Calculated properties

compound, space group, theory, result, expt.
Rb2KAlF6, Fm-3m, r2SCAN, mass density 3.60 g/cm3; signed distance to the hull of all other phases (positive above) -25 meV per atom; cohesive energy of the solid 4.57 eV atom⁻¹, "density = 3.554 g/cm³ (elpasolite, single crystal, 293 K, X-ray density, single-crystal X-ray diffraction)"
tetragonal Mn4FeIr5, P4/m, r2SCAN, mass density 15.20 g/cm3; signed distance to the hull of all other phases (positive above) 26 meV per atom; cohesive energy of the solid 5.71 eV atom⁻¹; total DOS at the Fermi energy 0.60 per eV per atom, -
Tl4Cu3F12, R-3, r2SCAN, mass density 7.00 g/cm3; cohesive energy of the solid 3.50 eV atom⁻¹, -
monoclinic CdMnOF2, Cc, r²SCAN+U, mass density 5.36 g/cm3; signed distance to the hull of all other phases (positive above) 53 meV per atom, -
pyrochroite Mn(OH)2, P-3m1, r2SCAN, mass density 3.33 g/cm3; signed distance to the hull of all other phases (positive above) 2 meV per atom; cohesive energy of the solid 4.10 eV atom⁻¹, "density = 3.258 g/cm³ (pyrochroite, 291 K, specific gravity)"
CaCrO4, I41/amd, PBE, mass density 3.06 g/cm3; signed distance to the hull of all other phases (positive above) -165 meV per atom; cohesive energy of the solid 5.49 eV atom⁻¹, density = 3.14 g/cm³ (chromatite)
NH4NiF3, I4/mcm, r2SCAN, mass density 3.34 g/cm3; signed distance to the hull of all other phases (positive above) -13 meV per atom; cohesive energy of the solid 3.77 eV atom⁻¹, -
CdTe, I4/m, PBE, mass density 4.62 g/cm3; signed distance to the hull of all other phases (positive above) 91 meV per atom; cohesive energy of the solid 1.95 eV atom⁻¹, "CdTe (F-43m): density = 5.85 g/cm³ (300 K), cohesive energy = 2.06 eV per atom (heats of formation)"